| compound | space group | case | measured | theory | E_vac − E_CBM [eV] |
|---|---|---|---|---|---|
| corundum-type indium(III) oxide | - | (0001) facet, thickness t = 9.7 Å | In2O3 (Ia-3): electron affinity = 4.45 eV | HSE06@PBE | 4.82 |
| Bi2OS2 | P4/nmm | sheet, 1 layer | - | DFT-LDA | 4.47 |
| YAl3N4 | C2/m | (100) surface, 9.9 Å film | - | DFT (PBE) | 2.65 |
| Y2Te2S | - | sheet | - | DFT-LDA | 5.25 |